When La2Co2SnSi (space group P4mm) is calculated with r2SCAN, the nearest neighbours (Co–Si) is 2.43 Å, the nearest neighbours (Co–Sn) is 2.65 Å and the nearest neighbours (La–Co) is 2.93 Å.
We ran r2SCAN on GaPd₄La₂P₃ (space group P4̄m2) and found that its width of hyperbolic range is 0.00 eV and its mean interband ε2 from 800 to 2500 nm is 25.